DFT results

compound  space group  theory  remark  result
ordered Na0.5Li2.5As  P3m1, No. 156  DFT (PBEsol)  doubtful  directionally averaged hole effective mass (harmonic mean) 0.443 mₑ
NiCo4Si10  R-3m, No. 166  PET-OMat-S (machine-learned potential)  -  minimum optical phonon frequency ω_min at the Γ point (imaginary modes negative) 71.98 cm⁻¹